{"formula": "monoclinic indium gallium aluminum nitride In4GaAlN6", "sg": "#8", "case": "-3.6% [100] uniaxial strain", "xc": "PET-MAD-S 1.6 (machine-learned potential)", "strain energy Es [meV per atom]": 11.52, "uniaxial stress (+ tensile, − compressive) [GPa]": -7.143}
{"formula": "tetragonal CsPbClBr2", "sg": "#123", "case": "-1.5% [100] uniaxial strain", "xc": "PET-OMAD-S (machine-learned potential)", "strain energy Es [meV per atom]": 1.493, "uniaxial stress (+ tensile, − compressive) [GPa]": -0.841}